DFT results

rev-vdW-DF2 gives AsFI₂ (Cm, monoclinic) a ΔHf of -1.02 eV per atom.
r2SCAN gives Fe₄Pt₃Mn (C2/m, monoclinic) a ΔHf of -0.25 eV per atom.
r2SCAN+rVV10 gives ScInN₂ (P3m1, trigonal) (remark: doubtful: it includes the strain energy of another functional's geometry) a ΔHf of -1.09 eV per atom.
HSE06 gives Sr₃CoBi₂O₉ (P3̄m1, trigonal) (remark: doubtful) a ΔHf of -1.74 eV per atom.
PBEsol predicts that HoSb₂O₄I (P4/mmm, tetragonal) has a ΔHf of -2.02 eV per atom.
r2SCAN gives Ti₄Al₂Sn₅Ge (Cm, monoclinic) a ΔHf of -0.25 eV per atom.
LDA gives CuAsSe₄ (C2/m, monoclinic) (remark: doubtful: it includes the strain energy of another functional's geometry) a ΔHf of -0.03 eV per atom.
r2SCAN gives HfTiMoCo (P4mm) (remark: doubtful: it includes the strain energy of another functional's geometry) a ΔHf of -0.18 eV per atom.
N12 gives W2Mo4AlGa (P-1) (P-1 order) (remark: doubtful: it includes the strain energy of another functional's geometry) a ΔHf of -0.20 eV per atom.
r2SCAN+D3(BJ) gives cadmium metagermanate (R3̄c, rhombohedral) (remark: doubtful: it includes the strain energy of another functional's geometry) a ΔHf of -1.60 eV per atom.
r2SCAN predicts that CoCuAs (F4̄3m, cubic) has a ΔHf of 0.11 eV per atom.
BEEF-vdW predicts that MgLa₂Co₂ (Cmmm, orthorhombic) (remark: doubtful: it includes the strain energy of another functional's geometry) has a ΔHf of -0.08 eV per atom.
SOGGA predicts that zirconium monogermanide (P6₃/mmc, hexagonal) (starting from the NiAs-type structure) has a ΔHf of -0.62 eV per atom.
PBEsol gives Zr₅C₄O (Immm, orthorhombic) a ΔHf of -1.35 eV per atom.
OFR2 gives TaNb₆WC₄ (P3m1, trigonal) (remark: doubtful: it includes the strain energy of another functional's geometry) a ΔHf of -0.55 eV per atom.
vdW-DF-C09 gives CdHg₂ZnTe₄ (I4̄, tetragonal) a ΔHf of -0.16 eV per atom.